Computed values

compound; method; remark; result
orthorhombic ScSi (001)/monoclinic HfO₂ (111) junction, coincidence cell 2; r²SCAN+rVV10; this method failed a lab check: work of separation; work of separation 1.12 J/m²
I41/amd Sn(100) on P6/mmm ScB2(10-11); r²SCAN+rVV10; -; "work of separation 1.78 J/m²; shortest distance across 2.34 Å; contact potential 0.263 eV"
Fm-3m TiN(100) on Fm-3m KI(100); r²SCAN+rVV10; this method failed a lab check: work of separation; work of separation 0.349 J/m²
tetragonal Sr₂ZnN₂ (001)/cubic ScNiSb (100) junction; r²SCAN+rVV10; -; "work of separation 1.34 J/m²; shortest distance across 1.79 Å; interface dipole -2.11 eV"